formula  case  theory  QTAIM charge of the reacting O atom at the transition state [e]  QTAIM charge of the reacting Si atom at the transition state [e]  QTAIM charge of the reacting Hf atom at the transition state [e]  QTAIM charge of the reacting Cl atom at the transition state [e]
alpha-cristobalite SiO2(101) with 4.9 surface hydroxyls per nm² present as single silanols  reaction O-[C3H9Si]* + HfCl4 → O-HfCl3* + [C3H9Si]Cl at a full inhibitor layer of (dimethylamino)trimethylsilane (bound by SiMe3(NMe2) + H* → SiC3H9* + C2H7N; 2.5 per nm²), less one molecule per cell,, 1.63 nm² periodic slab model  r2SCAN+rVV10  -1.56  2.82  2.56  -0.64